Ba3Sr (space group P4/mmm, No. 123) by LDA → volume per atom 52 Å³/atom
LiNO3 (space group R32, No. 155) by HSE06 → calculated minimum direct energy gap 5.388 eV
GeBiTe3 (space group R-3, No. 148), under uniaxial strain of +3% in the [1-100] direction by HSE06+D3(BJ) → calculated energy band gap 0.5 eV
CaSnSe2 (space group R-3m) by r2SCAN (remark: without LO-TO splitting) → maximum zone-center phonon frequency (no LO-TO splitting) 205 cm-1
Sr2FeO2Cl2 (space group I4/mmm) by r2SCAN → E_form -2.5 eV/atom
stibnite (Sb2S3), under uniaxial strain of +1% in the [001] direction by rVV10 (remark: without LO-TO splitting) → maximum zone-center phonon frequency (no LO-TO splitting) 314 cm-1
W2MnS4Se2 (space group P3m1, No. 156) by HSE06 (remark: not the ground state) → average DOS within approximately ±0.2 eV of the Fermi level 0.124 states/eV per atom, spin polarization around the Fermi energy 99.97 %, maximum local spin moment 3.693 μB
Ca2MnO3 (space group Immm), on the lattice of Ca2CuO3 by HSE06 → average DOS within approximately ±0.2 eV of the Fermi level 0.075 states/eV per atom, spin polarization around the Fermi energy 8.82 %, maximum local spin moment 3.294 μB